First-principles data

monoclinic hafnia [P2_1/c], point defect Au_Hf, charge -3, Au relaxed off the site, like an interstitial beside a vacancy, no free-carrier scattering, averaged over directions by r2SCAN + T-matrix and Boltzmann transport (remark: this method missed its lab check on dopants that give free carriers; the defect's scattering is probably a little low; the host's anharmonic force constants fit less well than usual) -> concentration of defects at which the phonon thermal conductivity at room temperature falls by 10% 1.2e+19 per cm³, concentration of defects at which the phonon thermal conductivity at room temperature falls by 50% 2e+20 per cm³
alpha-gallium(III) oxide [R-3c], point defect Ni_Ga, charge -1, 2 unpaired electrons, no free-carrier scattering, averaged over directions by r2SCAN + T-matrix and Boltzmann transport (remark: this method missed its lab check on dopants that give free carriers; the defect's scattering is probably a little low; leaves out scattering by the defect's spin or reorientation) -> concentration of defects at which the phonon thermal conductivity at room temperature falls by 10% 7.7e+20 per cm³
C [Fd-3m], Cr on C's site, charge -1, 1 unpaired electron, no free-carrier scattering by r2SCAN + T-matrix and Boltzmann transport (remark: this method missed its lab check on dopants that give free carriers; leaves out scattering by the defect's spin or reorientation; rough, as its electronic state depends on the k-points) -> concentration of defects at which the phonon thermal conductivity at room temperature falls by 10% 1.4e+18 per cm³, concentration of defects at which the phonon thermal conductivity at room temperature falls by 50% 2.1e+19 per cm³
zinc blende ZnSe, point defect H_i, charge +1, no free-carrier scattering by PBEsol (partly with r2SCAN force constants) + T-matrix and Boltzmann transport (remark: the same calculation in r2SCAN missed its lab check on dopants that give free carriers; the defect's scattering is probably a little low; rough, as an atom is too loosely held to be harmonic) -> concentration of defects at which the phonon thermal conductivity at room temperature falls by 10% 5.8e+18 per cm³, concentration of defects at which the phonon thermal conductivity at room temperature falls by 50% 1.3e+20 per cm³
zincite (zinc oxide), point defect As_i, charge +3, no free-carrier scattering, averaged over directions by r2SCAN + T-matrix and Boltzmann transport (remark: this method missed its lab check on dopants that give free carriers; the defect's scattering is probably a little low; its structure depends on the supercell's size) -> concentration of defects at which the phonon thermal conductivity at room temperature falls by 10% 4.8e+18 per cm³, concentration of defects at which the phonon thermal conductivity at room temperature falls by 50% 6.7e+19 per cm³
bixbyite indium(III) oxide [Ia-3], point defect Na_In, C2-symmetric In site, charge -2, no free-carrier scattering by HSE06 (partly with r2SCAN force constants) + T-matrix and Boltzmann transport (remark: the same calculation in r2SCAN missed its lab check on dopants that give free carriers; the defect's scattering is probably a little low; the change in the bonds probably reaches beyond the atoms calculated) -> concentration of defects at which the phonon thermal conductivity at room temperature falls by 10% 1.3e+20 per cm³
4H-silicon carbide, point defect Ti_C, 4H polytype, hexagonal (h) C site, charge +1, 1 unpaired electron, Ti relaxed off the site, like an interstitial beside a vacancy, no free-carrier scattering, averaged over directions by HSE06 (partly with r2SCAN force constants) + T-matrix and Boltzmann transport (remark: the same calculation in r2SCAN missed its lab check on dopants that give free carriers; the defect's scattering is probably a little low; leaves out scattering by the defect's spin or reorientation; from a small supercell, whose images affect the defect strongly) -> concentration of defects at which the phonon thermal conductivity at room temperature falls by 10% 2.4e+18 per cm³, concentration of defects at which the phonon thermal conductivity at room temperature falls by 50% 3.9e+19 per cm³
ZnInGaO4 [R3m], Ce on In's site, ordered model, charge +1, no free-carrier scattering, averaged over directions by HSE06 (partly with r2SCAN force constants) + T-matrix and Boltzmann transport (remark: the same calculation in r2SCAN missed its lab check on dopants that give free carriers; the defect's scattering is probably a little low; the real, disordered material conducts heat much less well) -> concentration of defects at which the phonon thermal conductivity at room temperature falls by 10% 1.3e+20 per cm³